First-principles data

methylated amorphous SiO2 as a model for SiOCH, with 2.8 Si–CH3 nm⁻² and 1.4 OH nm⁻², iodoethane adsorbed, surface cell area 1.45 nm² by transition-state theory on ωB97M-V//r2SCAN+rVV10 (remark: not checked against measurements; one patch of a glass that a learned potential made; the slab may have a lower form) → Arrhenius activation energy of molecular desorption (250 °C) 0.47 eV, log10 of the rate constant of molecular desorption in s⁻¹ (150 °C) 10.9, log10 of the rate constant of molecular desorption in s⁻¹ (250 °C) 12.0, log10 of the rate constant of molecular desorption in s⁻¹ (350 °C) 12.7